DFT results

formula	symmetry	functional	energy of formation [eV/atom]
Ti4W	I4/m	r²SCAN+rVV10	0.04